Simulation summary

## clean Cu(111), ordered monolayer of the amine C10H6F17N (R-NH2 → RNH2*, R = 1H,1H,2H,2H-perfluorodecyl), 3.04 molecules per nm², 1 per cell
optB88-vdW on rev-vdW-DF2 geometries results
remark: not checked against measurements
ΔE_rxn per molecule (vs uncoated surface + gas, negative if favourable): -1.90 eV